Q: What does PBEsol give for rhombohedral Mg3HgSTe3 (R3m)?
A: The calculated energy gap is 0.5 eV.

Task: estimate the rigid-ion Morse (force field) result for rhombohedral barium metasilicate (BaSiO3) (R-3m).
Answer: atomic volume 12 A^3/atom

Q: What does PBEsol give for monoclinic Ir7CoRu4 (C2)?
A: The atomic volume is 14 A^3/atom.

Q: What does HSE06 give for trigonal Al5CuIrNb (P3m1)?
A: The electronic density of states near the Fermi level (within about 0.2 eV) is 0.334 states/eV per atom.